compound & system & functional & remark & C_Q (e²qQ/h) of ⁷¹Ga [MHz] \\
\hline
amorphous InGaZnO4 of low density (5.24 g/cm³) & Ga atom (bonded to 4 O; 3.26 Å from the defect) at an O vacancy (charge +2; the missing O was bonded to 2 Ga and 1 Zn; nearest metals Ga at 2.2 Å, Zn at 2.3 Å, Ga at 2.6 Å, Zn at 3.0 Å and Ga at 3.3 Å) & LAK on r2SCAN geometries & such values missed their lab check; a learned potential made the glass; the structure isn't a minimum in HSE06; includes a lasting rearrangement of the glass & 12.0 \\